Q: What does r²SCAN give for cubic NiZnAs (space group F-43m)?
A: The lattice constant a is 5.613 Å.

Q: What does optB88-vdW give for Hf3S2SeTe3 (space group P31m)?
A: The lowest optical phonon at the zone centre (negative if imaginary) is 57.29 cm⁻¹.

Q: What does r²SCAN give for the (11-20) surface of Ag2Cu7 (space group R-3) (4.6 Å film) (remark: doubtful: the k-mesh, or the interpolation on it, may be too coarse)?
A: The work function is 4.47 eV.

Task: estimate the GW (G0W0@r2SCAN) result for InAlP2 (space group Cm).
Answer: calculated widest gap near the Fermi level 2.143 eV and calculated gap between filled and empty levels 2.143 eV
As measured, Al0.5In0.5P (alloy, F-43m) has a smallest direct gap of 2.61 eV (film, 6e+17 carriers per cm³, p-type cladding layer in laser structure, photoreflectance).

Q: What does HISS give for cubic Ca8Rh (space group Fm-3m)?
A: The calculated band gap is 0.00 eV.

Q: What does HSEsol give for the (11-20) surface of KCrOsO6 (space group P312) (10.2 Å film) (remark: not the ground state)?
A: The largest spin moment on one atom is 2.070 μB.

Q: What does r2SCAN+D3(BJ)-ATM give for the (110) surface plane of tetragonal HfZr2Ag (space group P4/mmm) (slab thickness = 8.9 Å)?
A: The work function is 3.88 eV.

Q: What does PBEsol give for the (10-11) surface plane of rhombohedral Pt4Cu (space group R-3m) (slab thickness = 4.7 Å) (remark: doubtful: the cells may differ in a second way, such as a distortion that only some of them made, so their differences needn't come from the stated change)?
A: The density of states within about 0.2 eV of the Fermi level is 1.323 states/eV per atom.

Q: What does TM give for the (010) surface plane of monoclinic Pt2GeSi2 (space group P21/m) (slab thickness = 7.2 Å) (remark: doubtful: it includes the strain energy of another functional's geometry)?
A: The surface energy is 1.63 J/m².

Q: What does r²SCAN give for Fe replacing Ru (site 3 of 3) in monoclinic MgY6Ru5 (space group C2/m) (sublattice concentration 1/10) (remark: doubtful)?
A: The substitution energy is 1.06 eV.

Q: What does LDA give for the (010) surface plane of monoclinic CaYAgS3 (space group P21/m) (slab thickness = 7.8 Å)?
A: The ionization potential is 5.47 eV.

Task: estimate the HSE06 result for trigonal ZrTiN2 (space group P-3m1) (remark: doubtful: it includes the strain energy of another functional's geometry).
Answer: energy of formation -1.78 eV per atom

Task: estimate the r2SCAN+D4 result for a two-dimensional structure of monoclinic LiZnCl3 (space group C2/m) (2 monolayers).
Answer: cleavage energy 0.17 J/m²

Task: estimate the r²SCAN result for a neutral Nb vacancy (site 3 of 3) in tetragonal Nb5Pt4Cu (space group P4/mmm) (supercell of 40 atoms).
Answer: mean outward shift of the defect site's first shell of neighbours -0.037 Å and largest shift of a host atom 0.136 Å

Q: What does r2SCAN+SOC give for C replacing S (site 2 of 2) in monoclinic HfZr3S6 (space group C2/m) (sublattice concentration 1/18) (remark: doubtful: the cells may differ in a second way, such as a distortion that only some of them made, so their differences needn't come from the stated change)?
A: The density of states within about 0.4 eV of the Fermi level is 0.354 states/eV per atom.

Q: What does HSE06 give for the (10-10) surface plane of trigonal IrPt2 (space group P-3m1) (slab thickness = 21.5 Å)?
A: The density of states within about 0.2 eV of the Fermi level is 0.988 states/eV per atom.